First-principles data

We ran DFT (r2SCAN) on Na₃NbO₄ in P1 and found that its calculated band gap is 4.4 eV.
We ran Boltzmann equation in r2SCAN+rVV10 on BaLuCuS₃ in Cmcm (temperature: 300) and found that its average lattice thermal conductivity at 300 K from the Boltzmann transport equation with r2SCAN is 3.65 W/m·K and its relative coherence contribution to the lattice thermal conductivity at 300 K (BTE, r2SCAN) is 3 %.
We ran DFT-PBEsol on TcOsAl₂ in P4/mmm and found that its total magnetic moment per atom is 0.0 μB/atom.
We ran DFT (r2SCAN) on KSnCl3 in R3c and found that its high-frequency dielectric constant is 3.32.
When Cs₂Sr₂BiAs in P4mm is calculated with r2SCAN+rVV10, the E_form is -1.0 eV per atom.
We ran r2SCAN+rVV10 on HfSb in P63/mmc and found that its mean atomic volume is 24 Å^3/atom.
When Zn₂(Se₂O₄)(SeO₃) in Cm is calculated with r2SCAN+rVV10, the volumetric mass density is 4.03 g/cm^3, the formation energy with respect to competing phases is 104 meV atom⁻¹ and the cohesive energy is 3.64 eV per atom.
We ran DFT (r2SCAN) on CaCuZn₃Al in P-6m2 and found that its phonon-limited resistivity at 300 K along the most conductive direction (r2SCAN) is 11.15 μΩ·cm, its resistivity ratio of the least conductive to the most conductive direction at the r2SCAN level is 1.65, its phonon contribution to the resistivity at 77 K (Ziman formula, r2SCAN meta-GGA) is 2.75 μΩ·cm, its r2SCAN phonon-limited TCR at 300 K is 0.356 % per K, its r2SCAN Drude scattering time τ at 300 K is 9.7 fs and its plasma energy ħω_p (r2SCAN) is 5.76 eV.